DFT results

Crystal	Space group	Case	Functional	Remark	Result
Pt3Cu2Ge	Cmmm	on the lattice of Ni3Cu2Ge	PBEsol	-	near-Fermi-level density of states (DOS, window half-width ≈ 0.2 eV) 0.253 states/eV per atom
ZrZnSb2	Amm2	on the lattice of ZrAlSb2	MS-PBEl	-	near-Fermi-level density of states (DOS, window half-width ≈ 0.2 eV) 0.606 states/eV per atom
Co4Ni	Immm, no. 71	under biaxial strain of +2.4% in the (100) plane	WC	-	near-Fermi-level density of states (DOS, window half-width ≈ 0.2 eV) 1.167 states/eV per atom; near-E_F spin polarization -73.74 %; maximum local spin moment 1.748 μB
Ba2TiS2Te2	I4/mmm, no. 139	cell parameters taken from Ba2ZrS2Te2	r2SCAN	-	near-Fermi-level density of states (DOS, window half-width ≈ 0.2 eV) 0.187 states/eV per atom
Cu2AuZn3	P4/mmm, no. 123	-	HSE06	-	near-Fermi-level density of states (DOS, window half-width ≈ 0.2 eV) 0.215 states/eV per atom
CuZrP2	P4/nmm, no. 129	-	MS-B86bl	doubtful: the average over energy may be far from the value at the Fermi level itself, and can even change the other way	near-Fermi-level density of states (DOS, window half-width ≈ 0.2 eV) 0.320 states/eV per atom
Sc2TiN3	P-3m1	-	r2SCAN	-	near-Fermi-level density of states (DOS, window half-width ≈ 0.2 eV) 0.224 states/eV per atom; ħω_p (directional average) 4.399 eV; Drude ħω_p (ab-plane component) 4.958 eV; ρ_0λ averaged over transport directions 15.69 10⁻¹⁶ Ω m²; basal-plane ρλ 12.47 10⁻¹⁶ Ω m²; c-axis resistivity–mean free path product 32.47 10⁻¹⁶ Ω m²
Pt2NiGa	P4/mmm, no. 123	+6.75% shear deformation between [001] and [100]	SCAN+rVV10	-	near-Fermi-level density of states (DOS, window half-width ≈ 0.2 eV) 0.412 states/eV per atom; ⟨v_F⟩ 3.659 10⁵ m/s; near-E_F spin polarization -47.81 %; maximum local spin moment 0.761 μB